Calculated properties

r²SCAN ΔSCF on r²SCAN+rVV10 geometries run on amorphous SiO2 after drying, with 1.4 free OH/nm² and exposed, strained Si centers, O atom (bonded to C and Hf; one of 2 alike) of intact adsorbed Hf(OMe)4, adsorbed at a surface density of 0.69 × 10¹⁴ per cm² (remark: not checked against measurements; one small patch, and a learned potential made the glass; the surface is metastable, as it has a lower form; at best metastable, as a reacted form is lower) finished: core-level O 1s binding-energy shift (relative to O bonded to C and Hf in gaseous Hf(OMe)4) = 1.05 eV, initial-state part of the O 1s shift (relative to O bonded to C and Hf in gaseous Hf(OMe)4) = 1.74 eV, final-state (screening) part of the O 1s shift (relative to O bonded to C and Hf in gaseous Hf(OMe)4) = -0.69 eV
LAK ΔSCF on r²SCAN geometries run on amorphous In-Ga-Zn-O (In:Ga:Zn = 1:2:1), O atom (neighbours Ga at 1.83 Å (which has 4 O), Zn at 1.95 Å (4 O), In at 2.21 Å (6 O), Zn at 2.26 Å (4 O); 2.95 Å from the defect) at an O vacancy (charge 0; the missing O was bonded to 1 In, 1 Ga and 1 Zn; nearest metals Ga at 1.6 Å, Zn at 1.8 Å, In at 2.0 Å, Zn at 3.4 Å and Ga at 3.5 Å) (remark: not checked against measurements; a learned potential made the glass) finished: core-level O 1s binding-energy shift (relative to its element's mean in the defect-free film) = -0.07 eV
PBEsol ΔSCF on r²SCAN geometries run on rutile SnO2 (space group P42/mnm), N_O defect, charge -1, atom: O with 3 Sn at 2.01 to 2.10 Å, 2.7 Å from the defect (remark: such values missed their lab check) finished: core-level O 1s binding-energy shift (relative to the perfect crystal) = -0.72 eV
r²SCAN ΔSCF run on amorphous In-Ga-Zn-O (In:Ga:Zn = 4:2:3), O atom (neighbours Ga at 1.87 Å (which has 4 O), In at 2.13 Å (6 O), In at 2.16 Å (5 O)), defect-free, melt-quenched sample 6 (remark: not checked against measurements; a learned potential made the glass) finished: core-level O 1s binding-energy shift (relative to its element's mean in the defect-free film) = -0.01 eV
LAK ΔSCF on r²SCAN geometries run on amorphous InGaZnO4 of low density (5.24 g/cm³), O atom (neighbours Zn at 1.83 Å (which has 3 O), Zn at 1.86 Å (4 O), Zn at 1.91 Å (4 O); 2.89 Å from the defect) at an O vacancy (charge +2; the missing O was bonded to 1 In, 1 Ga and 1 Zn; nearest metals Zn at 2.2 Å, Ga at 3.0 Å, Zn at 3.4 Å, In at 3.4 Å and Zn at 3.4 Å) (remark: not checked against measurements; a learned potential made the glass; the structure isn't a minimum in HSE06; includes a lasting rearrangement of the glass; without the cell's charged background, about 0.2 eV higher per unit of positive charge) finished: core-level O 1s binding-energy shift (relative to its element's mean in the defect-free film) = -1.01 eV
HSE06 ΔSCF on r²SCAN geometries run on bixbyite In2O3 (space group Ia-3), O_i defect, charge -2, atom: O with 4 In at 2.14 to 2.21 Å and 6 O at 2.56 to 2.61 Å, part of the defect (remark: such values missed their lab check) finished: core-level O 1s binding-energy shift (relative to the perfect crystal) = -2.18 eV
LAK ΔSCF on r²SCAN geometries run on amorphous In-Ga-Zn-O (In:Ga:Zn = 2:1:1), O atom (neighbours In at 2.05 Å (which has 5 O), In at 2.12 Å (5 O), In at 2.13 Å (6 O)), defect-free, melt-quenched sample 6 (remark: not checked against measurements; a learned potential made the glass) finished: core-level O 1s binding-energy shift (relative to its element's mean in the defect-free film) = -0.31 eV
r²SCAN ΔSCF run on monoclinic ZrO2 (space group P21/c), O_i-Si_Zr, charge 0, atom: O with 1 O at 1.46 Å, 1 Si at 1.75 Å and 1 Zr at 2.44 Å, part of the defect (remark: such values missed their lab check) finished: core-level O 1s binding-energy shift (relative to the mean over O's sites in the perfect crystal) = 2.15 eV, initial-state part of the O 1s shift (relative to the mean over O's sites in the perfect crystal) = 1.79 eV, final-state (screening) part of the O 1s shift (relative to the mean over O's sites in the perfect crystal) = 0.36 eV
HSE06 ΔSCF on r²SCAN geometries run on amorphous In-Ga oxide (In:Ga = 1:1), O atom (neighbours Ga at 1.95 Å (which has 5 O), In at 2.08 Å (5 O), In at 2.27 Å (6 O), In at 2.39 Å (6 O)), defect-free, quenched sample 2 (remark: not checked against measurements; a learned potential made the glass) finished: core-level O 1s binding-energy shift (relative to its element's mean in the defect-free film) = 0.47 eV
PBEsol ΔSCF on HSE06 geometries run on SiO2/Si(001) system with nitrogen incorporation, added O atom (bonded to 2 Si at 1.63 Å with an angle of 135°; 1.9 Å into the amorphous SiO2 from the interface) at an N dangling bond (backed by two Si) with O in place of the N (charge 0; 1.9 Å into the amorphous SiO2 from the interface) in a stack (remark: atoms' shifts narrowly missed their lab check; one small model of the interface) finished: core-level O 1s binding-energy shift (relative to the mean line inside the amorphous SiO2 without the defect) = -0.29 eV, initial-state part of the O 1s shift (relative to the mean line inside the amorphous SiO2 without the defect) = 0.00 eV, final-state (screening) part of the O 1s shift (relative to the mean line inside the amorphous SiO2 without the defect) = -0.29 eV
HSE06 ΔSCF run on HfO2/SiO2 on Si(001) (model 2), O atom (bonded to 2 Si at 1.64 to 1.65 Å with an angle of 152°; 1.6 Å from the defect's centre; 0.1 Å into the Si from the Si/SiO2 interface at the channel's lower face) at a Si dangling bond (backed by two Si and one O) (charge 0; spin moment 1 μB; 0.6 Å into the Si from the Si/SiO2 interface at the channel's lower face) in a stack (remark: atoms' shifts narrowly missed their lab check; one small model of the interface; the mean of any spin-split line) finished: core-level O 1s binding-energy shift (relative to the same atom without the defect) = -0.08 eV
r²SCAN ΔSCF on HSE06 geometries run on Al2O3/cation-terminated In0.5Ga0.5As(001), O atom (bonded to 2 Al at 1.72 to 1.74 Å with an angle of 149°; 1.6 Å from the defect's centre; 5.1 Å into the amorphous Al2O3 from the interface) at an O vacancy (charge +2; 4.5 Å into the amorphous Al2O3 from the interface) in a stack (remark: atoms' shifts narrowly missed their lab check; one small model of the interface; the alloy is an ordered stand-in) finished: core-level O 1s binding-energy shift (relative to the same atom without the defect) = 0.69 eV
HSE06 ΔSCF on r²SCAN geometries run on amorphous In-Zn oxide (In:Zn = 5:1), O atom (neighbours Zn at 1.98 Å (which has 4 O), In at 2.09 Å (5 O), In at 2.30 Å (6 O), In at 2.31 Å (5 O); 2.71 Å from the defect) at interstitial H (charge -1; as H on metal; nearest metals In at 1.8 Å, In at 2.6 Å, In at 2.7 Å, In at 3.0 Å and In at 3.1 Å) (remark: not checked against measurements; a learned potential made the glass; usually not the lowest form at this charge; without the cell's charged background, about 0.2 eV higher per unit of positive charge) finished: core-level O 1s binding-energy shift (relative to its element's mean in the defect-free film) = 0.07 eV
LAK ΔSCF on r²SCAN geometries run on amorphous In-Ga-Zn oxide (In:Ga:Zn = 2:1:3), O atom (of those within 4 Å) whose 1s level changes most at an O vacancy (charge 0) (remark: not checked against measurements; a learned potential made the glass; some sites may ionize in a larger cell; some sites include a lasting rearrangement of the glass) finished: core-level O 1s binding-energy shift (relative to its element's mean in the defect-free film, mean over 8 sites) = -0.26 eV, core-level O 1s binding-energy shift (relative to its element's mean in the defect-free film, lowest of 8 sites) = -1.11 eV, core-level O 1s binding-energy shift (relative to its element's mean in the defect-free film, highest of 8 sites) = 0.26 eV, scatter (1σ) of the core-level O 1s binding-energy shift (over 8 sites) = 0.46 eV
r²SCAN ΔSCF run on pair of (001) TiN electrodes separated by amorphous HfO2 and amorphous SiO2 (stack enriched in O by 1.7 atoms/nm²), O atom (bonded to 3 Hf at 2.01 to 2.36 Å; 2.8 Å from the defect's centre; 4.3 Å into the amorphous HfO2 from the electrode's outer plane) at C on O's site (2.1 Å into the amorphous HfO2 from the electrode's outer plane) in a stack (remark: atoms' shifts narrowly missed their lab check; one small model of the interface; includes a wider rearrangement of the stack; the shift's zero is unsure by a few tenths of an eV) finished: core-level O 1s binding-energy shift (relative to the mean line 3 to 5.5 Å from the metal in the amorphous HfO2 without the defect) = -0.30 eV
HSE06 ΔSCF on HSE06+D3(BJ) geometries run on a-Al2O3/ML-MoS2, O atom (bonded to 1 H at 0.95 Å and 2 Al at 1.77 to 1.98 Å; 3.0 Å from the defect's centre; 2.2 Å into the amorphous Al2O3 from the interface) at an O dangling bond (backed by one Al) with F in place of the O (charge 0; 0.8 Å into the amorphous Al2O3 from the interface) in a stack (remark: atoms' shifts narrowly missed their lab check; one small model of the interface) finished: core-level O 1s binding-energy shift (relative to the mean line inside the amorphous Al2O3 without the defect) = 1.59 eV
RPBE ΔSCF on r²SCAN+rVV10 geometries run on clean Co(0001) surface, O atom (in ClMoO2; bonded to Mo) of reacted MoO2Cl2 (split into ClMoO2 (on Co) and Cl (on Co)), adsorbed at a surface density of 1.19 × 10¹⁴ per cm² (remark: not checked against measurements; other products may be lower) finished: core-level O 1s binding-energy shift (relative to O bonded to Mo in gaseous MoO2Cl2, after adding the adsorbate-free surface's work function) = -3.64 eV
RPBE ΔSCF on r²SCAN+rVV10 geometries run on clean (010) face of orthorhombic NiSi (Pnma, shortest axis b), O atom (in O3Ru; bonded to Ru, and to Si of the surface) of reacted RuO4 (split into O3Ru (on Ni and Si) and O (on Si)), adsorbed at a surface density of 0.89 × 10¹⁴ per cm² (remark: not checked against measurements; the thin slab distorts; the surface is metastable, as it has a lower form; other products may be lower) finished: core-level O 1s binding-energy shift (relative to O bonded to Ru in gaseous RuO4, after adding the adsorbate-free surface's work function) = -5.44 eV
LAK ΔSCF on r²SCAN geometries run on amorphous In-Ga-Zn oxide (In:Ga:Zn = 5:1:6), O atom (neighbours Ga at 1.87 Å (which has 4 O), Zn at 2.01 Å (4 O), In at 2.09 Å (5 O); 2.37 Å from the defect) at an O vacancy (charge +2; the missing O was bonded to 2 In and 1 Zn; nearest metals Zn at 2.1 Å, In at 2.4 Å, In at 2.4 Å, Zn at 3.0 Å and In at 3.3 Å) (remark: not checked against measurements; a learned potential made the glass; includes a lasting rearrangement of the glass; without the cell's charged background, about 0.2 eV higher per unit of positive charge) finished: core-level O 1s binding-energy shift (relative to its element's mean in the defect-free film) = 0.53 eV
r²SCAN ΔSCF on HSE06 geometries run on (001)Si/Si2N2O structure, O atom (bonded to 2 Si at 1.63 to 1.65 Å with an angle of 110°; 3.6 Å into the amorphous Si2N2O from the interface) in a stack (remark: atoms' shifts narrowly missed their lab check; one small model of the interface) finished: core-level O 1s binding-energy shift (relative to the mean line inside the amorphous Si2N2O) = -0.12 eV
RPBE ΔSCF on r²SCAN+rVV10 geometries run on bare Rh(111), O atom (bonded to N) of intact adsorbed N2O, coverage 1.01 per nm² (remark: not checked against measurements; at best metastable, as a reacted form is lower) finished: core-level O 1s binding-energy shift (relative to O bonded to N in gaseous N2O, after adding the adsorbate-free surface's work function) = -6.03 eV
LAK ΔSCF on r²SCAN geometries run on amorphous In-Zn mixed oxide with a molar In-to-Zn ratio of 1:1, O atom (neighbours Zn at 1.91 Å (which has 4 O), Zn at 1.97 Å (3 O), In at 2.18 Å (5 O), In at 2.48 Å (6 O); 3.02 Å from the defect) at interstitial H (charge -1; as H on metal; nearest metals Zn at 1.6 Å, Zn at 1.8 Å, In at 2.6 Å, In at 2.8 Å and Zn at 3.2 Å) (remark: not checked against measurements; a learned potential made the glass; usually not the lowest form at this charge; includes a lasting rearrangement of the glass; without the cell's charged background, about 0.2 eV higher per unit of positive charge) finished: core-level O 1s binding-energy shift (relative to its element's mean in the defect-free film) = 0.16 eV
LAK ΔSCF on r²SCAN geometries run on amorphous In-Zn mixed oxide with a molar In-to-Zn ratio of 1:2, O atom (of a hydroxyl; neighbours Zn at 2.07 Å (which has 4 O), In at 2.16 Å (5 O), In at 2.20 Å (6 O); H at 0.966 Å; 0.97 Å from the defect) at interstitial H (charge +1; as a hydroxyl; nearest metals Zn at 2.5 Å, Zn at 2.6 Å, In at 2.6 Å, In at 2.6 Å and Zn at 2.8 Å) (remark: a learned potential made the glass; without the cell's charged background, about 0.2 eV higher per unit of positive charge) finished: core-level O 1s binding-energy shift (relative to its element's mean in the defect-free film) = 2.52 eV
HSE06 ΔSCF on r²SCAN geometries run on rutile GeO2, Si_Ge defect, charge 0, atom: O with 1 Si at 1.85 Å and 2 Ge at 1.90 Å, 1.8 Å from the defect (remark: such values missed their lab check) finished: core-level O 1s binding-energy shift (relative to the perfect crystal) = -0.02 eV